Computed values

At the DFT (PBEsol) level, the Si atom adsorbed on the Si termination of MnP-type IrSi(011) (most stable termination, unreconstructed) (remark: the same calculation in r2SCAN missed its lab check on pure metals' adatoms; the perfect crystal would probably distort at 0 K; the crystal distorts easily, so it may depend on the cell; may not be converged with the cell's size) shows a diffusion activation energy Q = E_f + Em along [100], stoichiometric crystal at 300 °C of 2.18 eV and a ΔEf + ΔEm for diffusive transport perpendicular to [100], stoichiometric crystal at 300 °C of 1.25 eV.